First-principles data

Ag1 F5 Sn1 (space group C2/c), (10-2) face, F-terminated, with AgSnF3 beneath, from the bulk band edges by HSE06 hybrid DFT → IP 7.8 eV
thiospinel CoRh2S4, (110) face, S-terminated, with Rh beneath, from the bulk band edges by HSE06 hybrid DFT → IP 6.0 eV
Ba6 O18 W3 Y2 (space group R-3m), (0001) face, Ba-terminated, with 3 O beneath, from the bulk band edges by HSE06 hybrid DFT → IP 5.8 eV
Cd1 Cu2 S1 Sn1 Te3 (space group Cm), (010) face, Cu-terminated, with 2 Te beneath, from the bulk band edges by r2SCAN+rVV10 → IP 5.3 eV
Ag1 Ba1 Se3 Y1 (space group Cmcm), (001) face, terminated by half a layer of BaAgSe, with Se beneath, from the bulk band edges by HSE06 hybrid DFT → IP 4.9 eV
K1 Nb1 S2 (space group P6_3/mmc), (10-10) face, terminated by half a layer of KNb, with S beneath, from the bulk band edges by HSE06 hybrid DFT → IP 2.7 eV
ordered ZnSe0.2S0.8 (space group I-4m2), (001) face, terminated by half a layer of Zn, with Se beneath, from the bulk band edges by r2SCAN meta-GGA → IP 5.7 eV
Ga2 Mg1 O8 V3 (space group C2/m), (110) face, Ga-terminated, with 4 O beneath, from the bulk band edges by r2SCAN meta-GGA → IP 4.7 eV
O6 Rh1 Sr4 (space group R-3c), (10-11) face, Sr-terminated, with 2 O beneath, from the bulk band edges by HSE06 hybrid DFT → IP 4.7 eV
theta-Al2O3 (space group C2/m), (001) surface, ending in O over Al, from the bulk band edges by HSE06 hybrid DFT → IP 9.2 eV
C2H8Cl2CuN4 (space group C2/c), (001) face, terminated by H (out of H3N), with half a layer of H, half a layer of C2H4, half a layer of H, CN, Cl, H2N (out of H3N) and HN beneath, from the bulk band edges by HSE06 hybrid DFT → IP 6.5 eV
BeGeN2 (space group I-42d), (101) surface, ending in half a plane of N over Be, from the bulk band edges by r2SCAN meta-GGA → IP 7.0 eV
Cu1 O1 (space group P4_2/mmc), (201) face, O-terminated, with Cu beneath, from the bulk band edges by HSE06 hybrid DFT → IP 7.2 eV; vs measured: Cu1 O1 (C2/c): ionisation energy = 5.34 eV (photoemission threshold)
TaS4 (space group C2/c), (010) surface, ending in S over 2 S, from the bulk band edges by HSE06 hybrid DFT → IP 4.5 eV
Ag1 In2 Sb1 Te2 (space group I-4m2), (116) face, Ag1 In2 Sb1 Te2-terminated, with Ag1 In2 Sb1 Te2 beneath, from the bulk band edges by HSE06 hybrid DFT → IP 5.1 eV
F6 Sr2 Zn1 (space group Cmce), (011) face, terminated by half a layer of Sr, with 3 F, half a layer of Sr, ZnF4 (out of Zn2F6) and 2 Sr beneath, from the bulk band edges by HSE06 hybrid DFT → IP 6.7 eV
alpha-Hf2O(PO4)2 (space group C2/m), (10-1) surface, ending in HfO3 over O, from the bulk band edges by HSE06 hybrid DFT → IP 8.3 eV
tetragonal NaAlH4, (112) face, H-terminated, with H beneath, from the bulk band edges by r2SCAN meta-GGA → IP 7.0 eV
Ca1 Co1 O8 Te2 (space group Cmmm), (111) face, terminated by half a layer of CoO2, with O beneath, from the bulk band edges by r2SCAN+U → IP 7.2 eV
Cu1 In1 Mg1 Te3 (space group Cm), (010) face, Cu1 In1 Mg1 Te3-terminated, with Cu1 In1 Mg1 Te3 beneath, from the bulk band edges by HSE06 hybrid DFT → IP 5.3 eV
In2MoO6 (space group P42/mnm), (101) surface, ending in InO over O, from the bulk band edges by HSE06 hybrid DFT → IP 8.2 eV
Ca2 N2 Ni1 (space group I4/mmm), (101) face, Ca-terminated, with N beneath, from the bulk band edges by r2SCAN meta-GGA → IP 2.4 eV
Cd3 O5 Si1 (space group P4/nmm), (001) face, terminated by half a layer of Cd, with O beneath, from the bulk band edges by r2SCAN meta-GGA → IP 5.0 eV
Mg1 O20 Ti11 (space group Cm), (010) face, Ti2O2-terminated, with 2 O beneath, from the bulk band edges by r2SCAN+U → IP 2.5 eV